DFT results

Q: What does r²SCAN+rVV10 give for polar orthorhombic (Pca21) HfO2 with Co on 9.38% of the cation sites and compensating vacancies on 4.69% of the O sites (stress-free, one quasi-random Hf29Co3O61 cell) (remark: not checked against measurements)?
A: The a-axis lattice parameter is 5.189 Å, the unit-cell edge b is 5.018 Å and the unit-cell parameter c is 5.046 Å.

Q: What does LAK on r²SCAN geometries give for an O atom (bonded to 2 In and 2 Ga at 1.91 to 2.37 Å) in amorphous oxide of In and Ga in the atomic ratio 3:1 (melt-quench model no. 3, without defects) (remark: such values missed their lab check; a learned potential made the glass)?
A: The oxygen-17 quadrupolar coupling C_Q is 3.15 MHz.

Q: What does LAK on r²SCAN geometries give for Cl-doped SnO<sub>2</sub> (P42/mnm, 1.56% of O sites substituted, 8.6×10²⁰ cm⁻³) (periodic neutral dopants on C<sub>2v</sub> sites, pristine r2SCAN cell, no SOC) (remark: the same calculation in HSE06 missed its lab check; another form is close in energy, and other methods may prefer it)?
A: The calculated Δ(E<sub>C</sub> − E<sub>V</sub>) of the pristine host with the same density n of jellium-compensated electrons is -0.001 eV, the shift of the absorption edge to higher energy in the dopant-free host with the same number of extra electrons in jellium is 1.239 eV, the optical mass of the pristine host at the same free-electron density with compensating jellium is 0.381 m₀ and the bare plasma energy of the jellium-doped host at the same electron density is 1.77 eV.

Q: What does r²SCAN+rVV10//PBE0-D3(BJ) give for the gas-phase reaction Rh2Cl2(PF3)4 → Rh2Cl2(PF3)3 + PF3 (remark: not checked against measurements)?
A: The reaction enthalpy Δ<sub>r</sub>H at T = 298 K is 231.0 kJ mol⁻¹.